DFT results

stannite ZnCu2GeS4, [001] axis strained uniaxially by +2.4%; MACE-MPA-0+D3(BJ) (machine-learned potential); volume per atom: 18.5 Å^3/atom
AlZnMgSr [F-43m], external pressure of 1.5 GPa; WC (remark: without LO-TO splitting); ω_max(Γ): 240 cm-1
In3GaPSb3 [R3m]; PBEsol (remark: without LO-TO splitting); ω_max(Γ): 296 cm-1
Nb6Cu3Ag [Amm2], -2.25% biaxial strain in the (010) plane, other dimensions held; r2SCAN; electronic density of states near the Fermi level (within about 0.2 eV): 0.552 states/eV per atom; average in-plane stress (tensile positive): -9.853 GPa
LiNbPtCd [F-43m]; LDA; mh* (harmonic average over directions): 0.234 m_e; shear modulus (VRH average): 74.99 GPa; Young's modulus (Voigt–Reuss–Hill average): 196.9 GPa; elastic modulus C11: 231.6 GPa; elastic modulus C12: 147.5 GPa
MgP4O8 [P-1]; HSE06; calculated minimum direct band gap: 1.986 eV
27R-SiC [R3m], uniaxial [1-100] strain of +3%, laterally clamped; r2SCAN; calculated minimum direct band gap: 3.514 eV [experimental value: unstrained SiC (cubic, F-43m): smallest direct gap = 6.0 eV (300 K)]
Sc2Si [P6_3/mmc]; HSE12+SOC; calculated electronic band gap: 0.00 eV
K3Ag3P2 [R-3m]; SevenNet-0 (machine-learned potential); heat of formation: -0.34 eV/atom
PdZr2As3 [P-4m2]; PBEsol; electronic density of states near the Fermi level (within about 0.2 eV): 0.406 states/eV per atom; shear modulus (VRH average): 43.48 GPa; Young's modulus (Voigt–Reuss–Hill average): 117.7 GPa; elastic modulus C11: 187.2 GPa; elastic modulus C12: 125.3 GPa; elastic modulus C13: 95.56 GPa
AlSbO4 [Cmcm]; HSE06; calculated electronic band gap: 3.22 eV
ZrAsSe [Immm]; r2SCAN; volume per atom: 20.7 Å^3/atom